- Ga<sub>4</sub>N<sub>3</sub>P (space group P-43m, No. 215): PET-OMAD-S (machine-learned potential) bulk modulus 141 GPa
- InAl3P2Sb2 (space group Pm): MACE-MPA-0 (machine-learned potential) bulk modulus 65 GPa
- PbGeSi<sub>4</sub>N<sub>8</sub> (space group R3m, No. 160): PET-MAD-S 1.6 (machine-learned potential) bulk modulus 235 GPa
- FeCoPt<sub>2</sub> (space group Pmmm, No. 47): EAM (force field) bulk modulus 224 GPa
- HfZr<sub>3</sub>WC<sub>5</sub> (space group R3m, No. 160): PET-OMAD-S (machine-learned potential) bulk modulus 246 GPa
- HfSiC2 (space group P3m1): DFT (PBE) bulk modulus 164 GPa
- 1T-PtSe<sub>2</sub> (space group P-3m1, No. 164): DFT-LDA bulk modulus 78 GPa
- AlH<sub>3</sub> (space group R-3c, No. 167): DFT-LDA bulk modulus 40 GPa; vs experimental value: bulk modulus 40 GPa
- ordered Cd<sub>0.25</sub>Zn<sub>0.75</sub>F<sub>2</sub> (space group C2/m, No. 12): DFT (PBEsol) bulk modulus 98 GPa
- WMo3S8 (space group P-6m2): PET-OMat-S+D3(BJ) (machine-learned potential) bulk modulus 60 GPa
- Si<sub>3</sub>C<sub>5</sub> (space group P-43m, No. 215): DFT (PBE) bulk modulus 238 GPa
- ordered In<sub>0.25</sub>Ga<sub>0.75</sub>N (space group Cm, No. 8): MACE-MPA-0 (machine-learned potential) bulk modulus 141 GPa